Calculated properties

## HfZrN2Se (space group P-3m1)
DFT (r2SCAN) results
calculated density: 8.27 g/cm³
ΔE vs. competing phases: 1 meV per atom
cohesive energy: 6.72 eV per atom

## RhBaLiF6 (space group P312, trigonal)
DFT (r2SCAN) results
max. k_t²: 0.0 %
d_33,max: 2.7 pC/N
largest e_33 over all crystal orientations: 0.01 C/m²
maximum effective transverse piezoelectric coefficient e31,f: 0.14 C/m²
maximum piezoelectric voltage constant g_33: 39.4 mV m/N
maximum energy harvesting figure of merit e31,f²/ε: 0.3 GPa

## NiCr2Se2S2 (space group C2/m)
DFT (r2SCAN) results
m_h* along the heaviest direction: 1.80 m0
energy separation between the highest and second-highest valence bands at the VBM k-point: 0.25 eV
minimum interband spacing to the next-higher band over near-edge electron states: 0.28 eV
smallest separation ΔE_min to the next band for near-edge hole states: 0.08 eV

## PtNa2S2 (space group Cmc2_1, orthorhombic)
hybrid DFT (HSE06) results
theoretical electronic band gap: 2.3 eV

## BaTl2O2 (space group R-3m, rhombohedral)
r²SCANh results
theoretical minimum vertical gap between the valence and conduction bands: 2.69 eV
theoretical band gap with SOC: 2.41 eV
calculated density: 8.31 g/cm³

## SnSr (space group Cmcm, orthorhombic)
r²SCAN+rVV10, from the Fermi surface results
average plasma frequency ω_p: 2.58 eV

## NaTa4O6 (space group P4/mmm)
r²SCAN+rVV10 results
width of the spectral range with hyperbolic behavior: 0.00 eV
metric chroma (C*): 1
color coordinate L*: 66
CIE a*: 0.00
b* (yellowness/blueness): -1
smallest principal plasma frequency ħω_p: 3.19 eV

## Li4CuH3 (space group R-3m)
vdW-DF3-opt2 results
volume per atom: 9 Å3/atom